First-principles data

crystal & theory & magnetic moment per atom [Bohr magnetons per atom] & experiment \\
\hline
spinel mercury chromium selenide & vdW-DF2 & 0.9 & saturation moment per atom 0.8 μB (spinel) \\
CsCl-type cobalt monoaluminide & r²SCAN & 0.1 & - \\